Computed values

1. adsorbate-free Pt(111), Cl atom (bonded to 3 Pt of the surface) of the adsorbed product of the step TaCl5 → TaCl4* + Cl*, coverage 0.94 per nm²: r²SCAN+rVV10 (remark: the program warned about the relaxation's electronic state; the product may have lower forms) bond length Cl-Pt (to the surface) 2.47 Å, height above the adsorbate-free surface's top heavy atom 1.8 Å